Simulation summary

| crystal | case | method | remark | result |
|---|---|---|---|---|
| wurtzite Al0.75Sc0.25N with La on 16.7% of the cation sites | (0001) film at -1% biaxial strain, one quasi-random Al28Sc12La8N48 cell, uniform polarization reversal through the layered hexagonal structure | r2SCAN | not checked against measurements | barrier height for polarization switching 345.4 meV per formula unit; E_reversed − E_initial (dopants fixed in place) -8.2 meV per formula unit; switched charge density along c divided by two (P_s) 109.2 μC cm⁻² |
| polar orthorhombic (Pca21) HfO2 with Fe on 6.25% of the cation sites and compensating vacancies on 1.56% of the O sites | stress-free, one quasi-random Hf30Fe2O63 cell, uniform polarization reversal through the tetragonal structure | HSE06 on r²SCAN+rVV10 geometries | not checked against measurements; the tetragonal structure is distorted | barrier height for polarization switching 56.5 meV per formula unit |
| orthorhombic Pca2₁ ZrO2 | +2% biaxially strained (111) film, homogeneous polarization reversal by polar/spacer layer interchange | r²SCAN+rVV10 | not checked against measurements; another path to the same state is lower | barrier height for polarization switching 78.1 meV per formula unit |
| polar orthorhombic (Pca21) Hf0.5Zr0.5O2 with Ti on 6.25% of the cation sites | Hf15Zr15Ti2O64 SQS (one configuration), (111) film strained biaxially by -2%, collective polarization reversal with role reversal of polar and spacer layers | LDA | not checked against measurements | barrier height for polarization switching 47.4 meV per formula unit; E_reversed − E_initial (dopants fixed in place) -0.3 meV per formula unit; switched charge density along c divided by two (P_s) 61.6 μC cm⁻² |
| polar orthorhombic (Pca21) ZrO2 with Ti on 9.38% of the cation sites | no applied stress, one quasirandom Zr29Ti3O64 supercell, single-domain homogeneous reversal by way of the T phase (P4_2/nmc) | r2SCAN | not checked against measurements | barrier height for polarization switching 32.7 meV per formula unit; E_reversed − E_initial (dopants fixed in place) 6.2 meV per formula unit; switched charge density along c divided by two (P_s) 46.0 μC cm⁻² |
| Hf0.5Zr0.5O2:Al (Pca2₁, 6.25% cation-site substitution, 1.56% of O sites vacant for charge balance) | (001) epitaxial film, biaxial strain of -1%, alloy modelled by one Hf15Zr15Al2O63 SQS, spatially uniform switching by oxygen transit through the metal planes, via Pbcm | r2SCAN | not checked against measurements | barrier height for polarization switching 148.0 meV per formula unit; E_reversed − E_initial (dopants fixed in place) 13.1 meV per formula unit; switched charge density along c divided by two (P_s) 72.6 μC cm⁻² |
| HfO2:Ca (Pca2₁, 3.12% cation-site substitution, 1.56% of O sites vacant for charge balance) | fully relaxed, one Hf31CaO63 SQS, lowest unconstrained polarization switching pathway found for 32 f.u. | LDA | not checked against measurements | barrier height for polarization switching 54.8 meV per formula unit |
| polar orthorhombic (Pca21) HfO2 with Si on 6.25% of the cation sites | (001) epitaxial film, biaxial strain of -3%, alloy modelled by one Hf30Si2O64 SQS, spatially uniform switching by oxygen transit through the metal planes, via Pbcm | r²SCAN+rVV10 | not checked against measurements | barrier height for polarization switching 143.3 meV per formula unit; E_reversed − E_initial (dopants fixed in place) 0.3 meV per formula unit; switched charge density along c divided by two (P_s) 73.2 μC cm⁻² |
| polar orthorhombic (Pca21) HfO2 with Ba on 3.12% of the cation sites and compensating vacancies on 1.56% of the O sites | (111) film at 0% biaxial strain, one quasi-random Hf31BaO63 cell, uniform polarization reversal through the tetragonal structure | r²SCAN+rVV10 | not checked against measurements; the tetragonal structure is distorted | barrier height for polarization switching 78.5 meV per formula unit; E_reversed − E_initial (dopants fixed in place) 55.8 meV per formula unit; switched charge density along c divided by two (P_s) 49.0 μC cm⁻²; spontaneous polarization in the film thickness direction 28.5 μC cm⁻² |
| wurtzite AlN with Er on 50% of the cation sites | stress-free, one quasi-random Al24Er24N48 cell, uniform polarization reversal through the layered hexagonal structure | r2SCAN | not checked against measurements | barrier height for polarization switching 146.1 meV per formula unit; E_reversed − E_initial (dopants fixed in place) 11.1 meV per formula unit; switched charge density along c divided by two (P_s) 88.4 μC cm⁻² |
| polar orthorhombic (Pca21) ZrO2 with Ti on 6.25% of the cation sites | (001) film, equibiaxial strain 0%, one SQS realization (Zr30Ti2O64), lowest unconstrained path found for polarization switching in 32 f.u. | r2SCAN | not checked against measurements | barrier height for polarization switching 25.4 meV per formula unit |
| polar orthorhombic (Pca21) HfO2 with In on 18.8% of the cation sites and compensating vacancies on 4.69% of the O sites | stress-free, one quasi-random Hf26In6O61 cell, uniform polarization reversal with oxygen crossing the cation planes, through Pbcm | r2SCAN | not checked against measurements | barrier height for polarization switching 190.4 meV per formula unit; E_reversed − E_initial (dopants fixed in place) -1.2 meV per formula unit; switched charge density along c divided by two (P_s) 71.3 μC cm⁻² |